DFT results

HSE06 with spin–orbit coupling gives electrons in the conduction band of orthorhombic PbZrO3 [Imma] a thermoelectric power at 900 K and a carrier density of 1e+18 cm⁻³ of -511 uV/K, a thermoelectric power at 900 K and a carrier density of 1e+19 cm⁻³ of -315 uV/K and a thermoelectric power at 900 K and a carrier density of 1e+20 cm⁻³ of -139 uV/K.
r2SCAN predicts that monoclinic Sr2GaTaO6 [C2/m] (calculated at 600 K) has a phonon frequency below which 50% of the heat is carried of 132 cm^-1 and a phonon frequency below which 90% of the heat is carried of 383 cm^-1.
r2SCAN gives rhombohedral MnIrS3 [R-3] a Mn root mean square displacement (1D RMSD) at 298 K of 0.088 angstrom, an Ir root mean square displacement (1D RMSD) at 298 K of 0.069 angstrom and a S root mean square displacement (1D RMSD) at 298 K of 0.080 angstrom.
HSE06 with spin–orbit coupling gives valence-band holes in orthorhombic Sb2O2(SO4) [P21212] a thermoelectric power at 900 K and a carrier density of 1e+18 cm⁻³ of 787 uV/K, a thermoelectric power at 900 K and a carrier density of 1e+19 cm⁻³ of 589 uV/K, a thermoelectric power at 900 K and a carrier density of 1e+20 cm⁻³ of 390 uV/K and a thermoelectric power at 900 K and a carrier density of 1e+21 cm⁻³ of 189 uV/K.
r2SCAN predicts that perovskite SrIrO3 has an α_V/3 at 300 K of 6.6 ppm/°C, a coefficient of thermal expansion at 300 K in the full quasiharmonic approximation of 6.9 ppm/°C, an electronic part of the thermal expansion of -0.1 ppm/°C, a Grüneisen parameter γ at 300 K of 1.30, an isochoric temperature derivative of pressure at 300 K of 3.7 MPa/K and a zero-point volume expansion of 0.66 % of volume.
r2SCAN predicts that trigonal Li2SiF6 [P321] has an average vibrational frequency of the lithium atoms of 336 cm^-1, an average vibrational frequency of the silicon atoms of 568 cm^-1 and an average vibrational frequency of the fluorine atoms of 364 cm^-1.
r²SCAN+rVV10 predicts that Sr2CaS3 [Immm] (at 300 K) has a lattice contribution to the thermal conductivity parallel to a of 10 W/m·K, a b-direction phonon thermal conductivity k_ph of 9.7 W/m·K and a lattice thermal conductivity along the c axis of 7.9 W/m·K.
r2SCAN gives cubic RhAsSe [P213] (calculated at 600 K) a median mean free path (MFP) of heat-conducting phonons of 32 nm, a median v_g of heat-carrying phonons of 2.8 km s⁻¹ and a τ_median of heat-conducting phonons of 12 ps.
r2SCAN predicts that B20 PtAl [P213] has a first-neighbor distance r(Pt–Al) of 2.60 angstrom.
HSE06 with spin–orbit coupling predicts that rhombohedral ScInS2 [R3m] has a n_i(600 K) of 1.2e+16 cm^-3 and a n_i(900 K) of 4.3e+17 cm^-3.
r2SCAN predicts that tetragonal Pd4Se [P-421c] has a ħω_p,a of 2.8 eV and a c-axis plasma frequency of 2.3 eV.
r²SCAN+rVV10 predicts that Cs3TaS4 [Pnma] (at 300 K) has a lattice contribution to the thermal conductivity of 0.27 W/m·K, a lattice thermal conductivity κ_pure of isotopically pure material of 0.27 W/m·K, a phonon thermal conductivity κ_ph in grains of size 100 nm of 0.25 W/m·K, a lattice thermal diffusivity (D_lat) of 0.24 mm²/s, a ρc_v of 1.10 MJ/(m³ K) and an anharmonic linewidth/frequency (heat-capacity-weighted, %) of 7.6.
r2SCAN predicts that rhombohedral TlBe2(BO3)F2 [R32] has a maximum e_33 over all directions of 0.05 C/m2, a longitudinal d_max of 0.3 pC/N, a largest piezoelectric shear constant d of 0.6 pC/N, a magnitude of the hydrostatic piezoelectric strain constant of 0.0 pC/N, a max. longitudinal piezo voltage constant g of 2.7 mV m/N and a highest electromechanical coupling constant K² (thickness mode) of 0.0 %.
r²SCAN+U and PBEsol+U predicts that V4SiSe4S4 [F-43m] has an elastic tensor component C11 of 90.2 GPa, an elastic tensor component C12 of 38.2 GPa, an elastic tensor component C13 of 30.5 GPa, an elastic tensor component C22 of 92.3 GPa, an elastic tensor component C23 of 32.2 GPa and an elastic tensor component C33 of 93.3 GPa.
r2SCAN gives monoclinic Ba3SrMg4F16 [Cm] (calculated at 300 K) a cubic-to-harmonic force ratio in percent at classical thermal displacements of 19, a percentage contribution of four-phonon processes to the scattering of heat-carrying phonons of 20 and an off-diagonal contribution to lattice thermal conductivity in percent of 50.
r2SCAN gives Heusler ScCu2Al a plasma frequency ω_p of 5.2 eV, an rms electron speed at E_F of 0.64 ×10⁶ m/s, a spin-summed Fermi-level DOS of 0.36 per eV per atom, a dimensionless electron–phonon coupling (EPC) strength λ of 0.30, a transport e-ph coupling strength (λ_tr) of 0.32 and a phonon energy at 50% of the integrated transport EPC strength λ_tr of 13 meV.
r²SCAN+rVV10 gives orthorhombic NdBr3 [Cmcm] a mean Nd on-site force constant of 124 N/m and a mean Br on-site force constant of 68 N/m.
r2SCAN gives CaAl12O19 [P63/mmc] a Δa/a (%) per 1% ΔV/V of 0.29 and a % change in c per 1% change in cell volume of 0.43.
r²SCAN+U predicts that Fe-langasite Ba3Fe3TaSi2O14 (calculated at 600 K) has a lattice contribution to the thermal conductivity of 1.3 W/m·K, a lattice thermal conductivity κ_pure of isotopically pure material of 1.3 W/m·K, a phonon thermal conductivity κ_ph in grains of size 100 nm of 1.2 W/m·K, a lattice thermal diffusivity (D_lat) of 0.52 mm²/s, a ρc_v of 2.60 MJ/(m³ K) and an anharmonic linewidth/frequency (heat-capacity-weighted, %) of 6.7.
PBEsol with spin–orbit coupling predicts that trigonal In2Te [P-3m1] has a plasma frequency ω_p of 5.1 eV, an rms electron speed at E_F of 0.95 ×10⁶ m/s, a spin-summed Fermi-level DOS of 0.33 per eV per atom, a dimensionless electron–phonon coupling (EPC) strength λ of 0.61, a transport e-ph coupling strength (λ_tr) of 0.59 and a phonon energy at 50% of the integrated transport EPC strength λ_tr of 7.4 meV.
HSE06 with spin–orbit coupling predicts that electrons in Sr2ZnGe2O7 [P-421m] has a maximum power factor divided by relaxation time at 300 K of 2.6 ×10¹⁰ W/(m K² s), a maximum power factor divided by relaxation time at 600 K of 7.2 ×10¹⁰ W/(m K² s) and a maximum power factor divided by relaxation time at 900 K of 13 ×10¹⁰ W/(m K² s).
HSE06 with spin–orbit coupling predicts that holes in YBi(PO4)2 [I-4m2] has a thermoelectric power at 900 K and a carrier density of 1e+18 cm⁻³ of 720 uV/K, a thermoelectric power at 900 K and a carrier density of 1e+19 cm⁻³ of 522 uV/K, a thermoelectric power at 900 K and a carrier density of 1e+20 cm⁻³ of 324 uV/K and a thermoelectric power at 900 K and a carrier density of 1e+21 cm⁻³ of 136 uV/K.
r2SCAN gives orthorhombic Ga2AlN3 [Imm2] (calculated at 300 K) a lattice contribution to the thermal conductivity of 130 W/m·K, a lattice thermal conductivity κ_pure of isotopically pure material of 140 W/m·K, a phonon thermal conductivity κ_ph in grains of size 100 nm of 36 W/m·K, a lattice thermal diffusivity (D_lat) of 51 mm²/s, a ρc_v of 2.50 MJ/(m³ K) and an anharmonic linewidth/frequency (heat-capacity-weighted, %) of 0.33.
r2SCAN gives Li2CuP2O7 [C2/c] (remark: without LO-TO splitting) a highest Γ-point phonon frequency of 1223 cm^-1.
r²SCAN+U predicts that orthorhombic perovskite ScCrO3 has an E_f of -3.1 eV atom⁻¹.
r²SCAN with spin–orbit coupling predicts that valence-band holes in orthorhombic Pt2Ge3 [Pnma] (remark: The undoped crystal's own electrons and holes change the coefficient by 10 μV/K or more up to 10²¹ per cm³ at 300 K, up to 10²¹ at 600 K and up to 10²¹ at 900 K, and the second set's often at heavier doping and lower temperature too. Those values, of which some even have their sign reversed, hang on the overlap, and on giving electrons and holes the same relaxation time) has a thermoelectric power at 600 K and a carrier density of 1e+18 cm⁻³ of -5 uV/K, a thermoelectric power at 600 K and a carrier density of 1e+19 cm⁻³ of -5 uV/K, a thermoelectric power at 600 K and a carrier density of 1e+20 cm⁻³ of -5 uV/K and a thermoelectric power at 600 K and a carrier density of 1e+21 cm⁻³ of -3 uV/K.
r2SCAN gives tetragonal YPt2B2C [I4/mmm] a plasma frequency ω_p of 5.3 eV, an rms electron speed at E_F of 0.59 ×10⁶ m/s, a spin-summed Fermi-level DOS of 0.39 per eV per atom, a dimensionless electron–phonon coupling (EPC) strength λ of 1.29, a transport e-ph coupling strength (λ_tr) of 1.31 and a phonon energy at 50% of the integrated transport EPC strength λ_tr of 13 meV.
r²SCAN+rVV10 gives (H3O)2ZrF6 [C2/c] a constant-volume specific heat capacity at 298 K of 0.869 kJ/(kg K).
r2SCAN predicts that BaZnOSe [P3m1] (at 300 K) has a phonon frequency below which 50% of the heat is carried of 47 cm^-1 and a phonon frequency below which 90% of the heat is carried of 128 cm^-1.
r2SCAN predicts that B-Ho2O3 has a lattice vibrational free energy at 50 K of 56 meV/atom, a lattice vibrational free energy at 100 K of 54 meV/atom, a lattice vibrational free energy at 200 K of 42 meV/atom, a lattice vibrational free energy at 298 K of 22 meV/atom, a lattice vibrational free energy at 600 K of -76 meV/atom and a lattice vibrational free energy at 1000 K of -264 meV/atom.
r2SCAN gives Cu3NbSeS3 [R3m] a max. EO coefficient r_ij of 0.98 pm/V, a maximum electro-optic figure of merit n³r of 15.6 pm/V and a largest n³r divided by the dielectric constant along the field of 2.35 pm/V.
r²SCAN+rVV10 predicts that tetragonal K2PdCl4 [P4/mmm] (calculated at 300 K) has a lattice contribution to the thermal conductivity parallel to a of 0.99 W/m·K, a b-direction phonon thermal conductivity k_ph of 0.99 W/m·K and a lattice thermal conductivity along the c axis of 0.89 W/m·K.